Calculated properties

| Compound | System | Method | Remark | Result |
|---|---|---|---|---|
| CoCp(CO)2 adsorbed on Si-terminated CoSi2(111) precovered with 2.7 N(CH3)2 per nm² | 1.49 nm² cell | rev-vdW-DF2 | - | q<sub>ads</sub> (Bader) -0.43 e; change in work function due to adsorption -0.14 eV; highest harmonic vibrational frequency of the adsorbate 3155 1/cm |
| O<sub>2</sub> adsorbed at Ir(111) with 2.5 nm⁻² of pre-adsorbed Me-amd | 1.61 nm² cell, Me-amd: N,N'-dimethylacetamidinate | rev-vdW-DF2 | an adsorbed state may be short-lived | q<sub>ads</sub> (Bader) -0.84 e; change in work function due to adsorption 0.08 eV; highest harmonic vibrational frequency of the adsorbate 609 1/cm |
| OH adsorbed on Rh(211) precovered with 1.7 (MeCp) per nm² | 1.78 nm² cell | rev-vdW-DF2 | the layer has a lower arrangement that the search missed | q<sub>ads</sub> (Bader) -0.46 e; change in work function due to adsorption 0.02 eV; highest harmonic vibrational frequency of the adsorbate 3581 1/cm |
| OH adsorbed on the Al/Cu-terminated (001) surface of η2-CuAl, indexed with b < c < a | - | rev-vdW-DF2 | - | q<sub>ads</sub> (Bader) -0.93 e; adsorbate-induced work function change, one adsorbate per 1.23 nm² -0.15 eV; highest harmonic vibrational frequency of the adsorbate 3598 1/cm |
| Co(iPr-dad)2 adsorbed on Co/Si-terminated CoSi(100) precovered with 1.9 N(CH3)2 per nm² | 1.56 nm² cell, iPr-dad: 1,4-diisopropyl-1,4-diazabutadiene | rev-vdW-DF2 | - | q<sub>ads</sub> (Bader) -0.38 e; change in work function due to adsorption -0.65 eV; highest harmonic vibrational frequency of the adsorbate 3105 1/cm |
| NiCl adsorbed on Si-terminated NiSi<sub>2</sub>(111) precovered with 15.6 Ni per nm² | 1.15 nm² cell | rev-vdW-DF2 | - | q<sub>ads</sub> (Bader) -0.33 e; change in work function due to adsorption 0.27 eV; highest harmonic vibrational frequency of the adsorbate 335 1/cm |
| SiH3N(CH3)2 adsorbed on Si-terminated tetragonal MoSi2(112) precovered with 1.8 C6H6 per nm² | 1.65 nm² cell | rev-vdW-DF2 | an adsorbed state may be short-lived | q<sub>ads</sub> (Bader) -0.04 e; change in work function due to adsorption -0.42 eV; highest harmonic vibrational frequency of the adsorbate 3058 1/cm |
| CF<sub>2</sub>/TaC(100) adsorption system with a bare substrate | coverage 0.78 per nm², intact | r2SCAN+rVV10 | at best metastable, as a reacted form is lower in r2SCAN+rVV10 | adsorbate net charge from Bader analysis -0.44 e; adsorbate-induced work function change 0.22 eV |
| CHCHC adsorbed on Al-terminated NiAl(100) | - | rev-vdW-DF2 | - | q<sub>ads</sub> (Bader) -2.49 e; adsorbate-induced work function change, one adsorbate per 1.0 nm² -0.22 eV; highest harmonic vibrational frequency of the adsorbate 2997 1/cm |
| H<sub>2</sub>O on CO-precovered Mo(110) (12.5 CO/nm²) | 1.12 nm² cell | rev-vdW-DF2 | - | q<sub>ads</sub> (Bader) 0.07 e; change in work function due to adsorption 0.02 eV; highest harmonic vibrational frequency of the adsorbate 3242 1/cm |
| Ta(CH<sub>3</sub>)<sub>2</sub>Cl adsorbed on the C<sub>2</sub>H<sub>5</sub>-precovered Al-terminated Al<sub>3</sub>Ta(110) surface (2.9 C<sub>2</sub>H<sub>5</sub>/nm²) | 1.4 nm² cell | rev-vdW-DF2 | - | q<sub>ads</sub> (Bader) -1.07 e; change in work function due to adsorption -0.43 eV; highest harmonic vibrational frequency of the adsorbate 2986 1/cm |
| C adsorbed as a single atom on NiSi(111) with Ni/Si termination and 8.6 CO units per nm² preadsorbed | 1.16 nm² cell | rev-vdW-DF2 | the surface itself rearranges | q<sub>ads</sub> (Bader) -2.23 e; change in work function due to adsorption 0.19 eV; highest harmonic vibrational frequency of the adsorbate 746 1/cm |
| Ru(acac)(CO) adsorbed on Al/Ru-terminated RuAl(110) | acac: acetylacetonate | rev-vdW-DF2 | - | q<sub>ads</sub> (Bader) -1.93 e; adsorbate-induced work function change, one adsorbate per 1.77 nm² -0.33 eV; highest harmonic vibrational frequency of the adsorbate 3050 1/cm |
| Ru(Me-amd)2(CO)2 adsorbed on Ru(0001) precovered with 13.2 Al per nm² | 1.59 nm² cell, Me-amd: N,N'-dimethylacetamidinate | rev-vdW-DF2 | the search may have missed a lower arrangement of the layer | q<sub>ads</sub> (Bader) -1.99 e; change in work function due to adsorption -0.96 eV; highest harmonic vibrational frequency of the adsorbate 3091 1/cm |
| HCOOH adsorbed on fluorinated bixbyite In2O3(111), with 3.4 bridging F per nm² | coverage 0.56 per nm², intact | r2SCAN+rVV10 | at best metastable, as a reacted form is lower in r2SCAN+rVV10; a bond of the surface opens | adsorbate net charge from Bader analysis 0.02 e; adsorption-induced vacuum level shift -0.23 eV |
| cyclo-CH(O)CHCHCHCHCH adsorbed on W(110) | - | rev-vdW-DF2 | - | q<sub>ads</sub> (Bader) -1.74 e; adsorbate-induced work function change, one adsorbate per 1.14 nm² -0.78 eV; highest harmonic vibrational frequency of the adsorbate 3065 1/cm |
| AsH<sub>3</sub> on clean Pd(111) | coverage 0.95 per nm², intact | r2SCAN+rVV10 | at best metastable, as a reacted form is lower in r2SCAN+rVV10 | adsorbate net charge from Bader analysis 0.28 e; adsorbate-induced work function change -0.54 eV |
| surface-bound CHCHNH on aluminum-terminated Ni<sub>2</sub>Al<sub>3</sub>(10-11) | - | rev-vdW-DF2 | - | q<sub>ads</sub> (Bader) -1.58 e; adsorbate-induced work function change, one adsorbate per 1.21 nm² -0.33 eV; highest harmonic vibrational frequency of the adsorbate 3428 1/cm |
| SiMe2(NMe2)2 adsorbed on a free monolayer of WS2 | coverage 0.72 per nm², intact | r2SCAN+rVV10 | - | adsorbate net charge from Bader analysis 0.01 e; adsorption-induced vacuum level shift -0.21 eV |
| N<sub>2</sub> over fluorinated rutile TiO<sub>2</sub>(110) bearing F at 5.2 nm⁻² in terminal and 5.2 nm⁻² in bridging sites | coverage 0.87 per nm², intact | r2SCAN+rVV10 | the surface is metastable, as it has a lower form | adsorbate net charge from Bader analysis 0.01 e; adsorption-induced vacuum level shift -0.02 eV |
| Cu(CH3C(O)CHC(CH2)O)(P(CH3)3) adsorbed on Al/Cu-terminated θ-CuAl2(101) | - | rev-vdW-DF2 | some starts fell apart, so it may be short-lived | q<sub>ads</sub> (Bader) -1.99 e; adsorbate-induced work function change, one adsorbate per 1.88 nm² -0.93 eV; highest harmonic vibrational frequency of the adsorbate 3112 1/cm |
| MoO<sub>2</sub>Cl<sub>2</sub> adsorbed on Si-terminated Mo<sub>3</sub>Si(110) precovered with 7.4 Cl per nm² | 1.35 nm² cell | rev-vdW-DF2 | the layer rearranges into a higher form than its reference, and a lower one may exist | q<sub>ads</sub> (Bader) -2.47 e; change in work function due to adsorption 0.17 eV; highest harmonic vibrational frequency of the adsorbate 675 1/cm |
| MoF6 adsorbed on bare GaN(10-10) | coverage 1.01 per nm², intact | r2SCAN+rVV10 | - | adsorbate net charge from Bader analysis -0.81 e; adsorption-induced vacuum level shift 0.93 eV |
| cyclo-CCH(O)CHCHCH adsorbed on Cu(111) | - | rev-vdW-DF2 | - | q<sub>ads</sub> (Bader) -0.88 e; adsorbate-induced work function change, one adsorbate per 0.9 nm² -0.55 eV; highest harmonic vibrational frequency of the adsorbate 3129 1/cm |